Calculated properties

* rhombohedral Ga2Co3Mn3 in #160: DFT-r2SCAN largest atom-resolved magnetic moment 3.41 Bohr magnetons, magnetization 0.74 T, magnitude of the spin polarisation of the Fermi-level density of states 56 %, E(lowest non-FM order) − E(FM) -108 meV per magnetic atom
* monoclinic Ta15NiZn8N32(101) in #5, NSP calculation: DFT-r2SCAN surface formation energy 1.62 J m-2
* monoclinic TiSrSi2O7 in #14: r2SCAN+rVV10 shear modulus G 64 GPa, elastic modulus (E) 164 GPa
* AgHg2InSe4 in I-42m: DFT-r2SCAN V/N 28.8 Å³ per atom
* triclinic CuAg2PO4 in #1: DFT-r2SCAN formation energy -1.25 eV per atom
* triclinic RuHf7BaO16 in #1: DFT-r2SCAN calculated VBM–CBM gap 1.02 eV
* rhombohedral Zn15Ho2Li2 in #166: r2SCAN+rVV10 (remark: 4f moments left out) net magnetization 0.00 μB per atom
* hexagonal CdLi2Si in #194: DFT-r2SCAN net magnetization 0.00 μB per atom
* orthorhombic ZnCa2As2(001) in #36: DFT-r2SCAN (remark: may be polar) surface formation energy 0.86 J m-2
* Sr6N3Cl2F in P-3m1, gap: HSE06, wavelength: 589, thickness: 500: r2SCAN with independent particles and HSE06's gap, at 589 nm refractive index n at 589 nm (below the direct band gap) 2.16, birefringence at 589 nm (if below the direct band gap) 0.003
* monoclinic Ti7MgLa24O48 in #8: DFT-HSE06 (remark: the magnetic order is undecided) net magnetization 0.07 μB per atom
* SrAg2GeS4 in I222: DD-r2SCANH with spin-orbit coupling calculated VBM–CBM gap 1.83 eV; vs lab value: SrAg2GeS4 (tetragonal): band gap 1.73 eV
* rhombohedral TlAuLi6 in #166: r2SCAN+rVV10 net magnetization 0.00 μB per atom
* zinc-blende Ge0.5Si0.5, neutral Si vacancy (VSi): r2SCAN with the RPA's correction RPA-corrected E_f(V_X) for the least electronegative element X 3.43 eV
* cubic Zn2NiTi in #216: DFT-r2SCAN V/N 13.1 Å³ per atom
* tetragonal PdPr2BaO5 in #127, U: 5, valence: 3: r2SCAN+U, with Pr³⁺ and U = 5 eV position of the highest occupied 4f level (r2SCAN+U) -1.8 eV, lowest-lying empty 4f level position calculated with r2SCAN + Hubbard U 4.0 eV
* rhombohedral Mn12Ge5 in #155: DFT-r2SCAN shear modulus G 40 GPa, elastic modulus (E) 102 GPa
* orthorhombic Lu2SrO4 in #62: PBEsol, at the ground state's structure estimated depth of the Ce³⁺ 5d level below the conduction band edge 0.39 eV
* cubic SnCd32Te31 in #215: r2SCAN+rVV10 V/N 34.7 Å³ per atom
* tetragonal AuBe7Cd32Te40 in #82: r2SCAN+rVV10 (remark: the magnetic order is undecided) net magnetization 0.01 μB per atom
* RaSr(O2)2 in C2/m: r2SCAN+rVV10 elongation of the Wulff shape 1.04, flatness of the Wulff polyhedron 1.24, proportion of the equilibrium particle surface occupied by the dominant facet type 39 %, mean surface energy of the equilibrium morphology 0.55 J m-2, 5 nm particle formation energy -1.956 eV per atom
* Ta6TeSe2 in C2/m: r2SCAN+D4 V/N 20.3 Å³ per atom
* triclinic RhCu8Ag16P7Se32 in #1: DFT-r2SCAN shear modulus G 13 GPa, elastic modulus (E) 35 GPa
* Ga8SbAs7 in F-43m, interstitial H: r2SCAN, against HSE06's band edges donor ionization energy ΔE_D from the conduction band edge 0.26 eV, depth ΔE of the deepest defect level from the closer of E_c and E_v 0.26 eV, defect acceptor level above the valence band edge 0.65 eV, formation energy of H_i⁺ at the VBM 1.54 eV